Simulation summary

Task: estimate the r2SCAN+rVV10 result for La3AsS6 in Cmc21.
Answer: elastic stiffness constant C44 15.5 GPa, elastic stiffness constant C55 11.0 GPa and elastic stiffness constant C66 21.6 GPa

Q: What does r2SCAN+rVV10 give for La4Si4I3 in #12?
A: The elastic stiffness constant C44 is 28.2 GPa, the elastic stiffness constant C55 is 30.8 GPa, the elastic stiffness constant C66 is 24.6 GPa, the elastic stiffness constant C15 is 6.7 GPa, the elastic stiffness constant C25 is -3.0 GPa and the elastic stiffness constant C35 is -2.7 GPa.